DFT results

| crystal | space group | system | method | result |
|---|---|---|---|---|
| CaIn5N2 (calcium indium nitride) | P-3m1, no. 164 | wavelength: 633, thickness: 10 | r²SCAN+rVV10 | minimum ħω_p over polarizations 1.21 eV; Ep,mid/Ep,max of the three principal plasma energies 1; R(633 nm) 80 %; plasmonic quality factor −ε1/ε2 at 633 nm 1.75; CIELAB lightness 89; a* -1 |
| intermetallic Li5Ir2PdPt2 | P-6m2, no. 187 | wavelength: 633, thickness: 10 | r²SCAN+rVV10 | minimum ħω_p over polarizations 0.40 eV; Ep,mid/Ep,max of the three principal plasma energies 1; R(633 nm) 52 %; plasmonic quality factor −ε1/ε2 at 633 nm 0.16; CIELAB lightness 78; a* 0.00 |
| TlCu2S2 (thallium copper sulfide) | I4/mmm, no. 139 | - | r²SCAN+rVV10 | minimum ħω_p over polarizations 1.95 eV; solar absorptance of a flat surface 64 %; plasmonic quality factor −ε1/ε2 at 1064 nm 1.50; R(1064 nm) 53 %; daylight transmittance at a film thickness of 10 nm 54 %; difference in reflectivity between polarization directions at a wavelength of 1064 nm 71 points |
| AgNb3S6 (silver niobium sulfide) | P-62m, no. 189 | - | r2SCAN | minimum ħω_p over polarizations 1.18 eV; solar absorptance of a flat surface 70 %; plasmonic quality factor −ε1/ε2 at 633 nm 0.00; R(633 nm) 27 %; daylight transmittance at a film thickness of 10 nm 61 % |
| Sr3CaTl2N2 | Amm2 | wavelength: 830, thickness: 10 | r2SCAN | minimum ħω_p over polarizations 0.69 eV; R(830 nm) 53 %; plasmonic quality factor −ε1/ε2 at 830 nm 0.00; CIELAB lightness 66; a* 9; color coordinate b* -2 |
| Sc3IrC4 (scandium iridium carbide) | Immm, no. 71 | - | r2SCAN | minimum ħω_p over polarizations 1.61 eV; solar absorptance of a flat surface 57 %; plasmonic quality factor −ε1/ε2 at 633 nm 0.00; R(633 nm) 37 %; VLT of a 10 nm film 31 % |
| Na4BaTe2 (sodium barium telluride) | R-3m, no. 166 | - | r²SCAN+rVV10 | minimum ħω_p over polarizations 0.24 eV; solar absorptance of a flat surface 68 %; plasmonic quality factor −ε1/ε2 at 1550 nm 1.66; R(1550 nm) 64 %; daylight transmittance at a film thickness of 10 nm 60 %; difference in reflectivity between polarization directions at a wavelength of 1550 nm 59 points |
| NaSrBiI2 (sodium strontium bismuth iodide) | P4/nmm, no. 129 | - | r2SCAN | minimum ħω_p over polarizations 0.01 eV; solar absorptance of a flat surface 51 %; plasmonic quality factor −ε1/ε2 at 1064 nm 6.37; R(1064 nm) 68 %; difference in reflectivity between polarization directions at a wavelength of 1064 nm 77 points |
| Li2NiN (lithium nickel nitride) | P6/mmm, no. 191 | - | r²SCAN+rVV10 | minimum ħω_p over polarizations 2.07 eV; solar absorptance of a flat surface 53 %; plasmonic quality factor −ε1/ε2 at 633 nm 0.03; R(633 nm) 47 %; daylight transmittance at a film thickness of 10 nm 58 %; difference in reflectivity between polarization directions at a wavelength of 633 nm 55 points |
| Th2SbTe | R-3m, no. 166 | wavelength: 800, thickness: 10 | PBEsol | minimum ħω_p over polarizations 4.72 eV; Ep,mid/Ep,max of the three principal plasma energies 1; R(800 nm) 58 %; plasmonic quality factor −ε1/ε2 at 800 nm 0.82; CIELAB lightness 59; a* 0.00 |
| PdSeCl | P42/mmc, no. 131 | wavelength: 633, thickness: 10 | r²SCAN+rVV10 | minimum ħω_p over polarizations 0.98 eV; energy width ΔE of the transparent range above the lowest plasmon resonance 0.00 eV; R(633 nm) 56 %; plasmonic quality factor −ε1/ε2 at 633 nm 0.00; CIELAB lightness 79; a* 0.00 |
| intermetallic Cu3Al | I4/mmm, no. 139 | wavelength: 2480, thickness: 10 | r2SCAN | minimum ħω_p over polarizations 8.45 eV; R(2480 nm) 97 %; plasmonic quality factor −ε1/ε2 at 2480 nm 3.50; CIELAB lightness 78; a* 30; color coordinate b* 3 |
| TlMgTa2O6 (thallium magnesium tantalum oxide) | R3, no. 146 | wavelength: 633, thickness: 200 | r2SCAN | minimum ħω_p over polarizations 1.45 eV; Ep,mid/Ep,max of the three principal plasma energies 0.86; R(633 nm) 8 %; plasmonic quality factor −ε1/ε2 at 633 nm 0.00; CIELAB lightness 37; a* 0.00 |
| InSn5Ta2S4 (indium tin tantalum sulfide) | P-6m2, no. 187 | - | r²SCAN+rVV10 | minimum ħω_p over polarizations 2.09 eV; solar absorptance of a flat surface 31 %; plasmonic quality factor −ε1/ε2 at 633 nm 0.66; R(633 nm) 71 %; daylight transmittance at a film thickness of 10 nm 22 %; difference in reflectivity between polarization directions at a wavelength of 633 nm 14 points |
| TiTaMo3S10 (titanium tantalum molybdenum sulfide) | Cm, no. 8 | wavelength: 633, thickness: 10 | r2SCAN | minimum ħω_p over polarizations 0.25 eV; Ep,mid/Ep,max of the three principal plasma energies 0.65; R(633 nm) 32 %; plasmonic quality factor −ε1/ε2 at 633 nm 0.00; CIELAB lightness 66; a* -2 |
| intermetallic HfTa8 | I4/mmm, no. 139 | wavelength: 885, thickness: 10 | r2SCAN | minimum ħω_p over polarizations 5.54 eV; R(885 nm) 86 %; plasmonic quality factor −ε1/ε2 at 885 nm 2.26; CIELAB lightness 70; a* 13; color coordinate b* 2 |